| Formula | Symmetry | System | Theory | Remark | Result |
|---|---|---|---|---|---|
| Tl2In2Ga2Te9 | P-4 | temperature: 600, bands: hse06, carriers: electrons, doping: 19 | derived from AMSET without the carriers' screening of phonons (r2SCAN's bands fitted to HSE06's, with spin-orbit coupling), and from the phonons' Boltzmann equation (r2SCAN+rVV10) | - | peak n-type ZT at 600 K with the lattice thermal conductivity scaled from 300 K 1.44 |
| LaGdCuTiO6 | Pc | - | r2SCAN+U | without LO-TO splitting | highest phonon wavenumber at q = 0 (without LO–TO splitting) 745 1/cm |
| In2TeO6 | P321 | - | HSE | - | calculated bandgap energy 3.2 eV |
| Fe7TaO12 | P1 | - | r²SCAN | - | cell volume per atom 10 Å³ per atom |
| Sn4O7 | P4_2/m | (100) surface plane | r²SCAN | - | γ_surf 0.7 J m-2 |
| Zr3O4 | I-4m2 | - | r²SCAN | - | magnetic moment 0.0 μ_B/atom |
| MoPO4 | Cmcm | - | r2SCAN+U, with HSE06's ε∞ | - | static k value 7 |
| SiS2F12 | Pnnm | (010) surface plane | r2SCAN+rVV10 | - | γ_surf 0.2 J m-2 |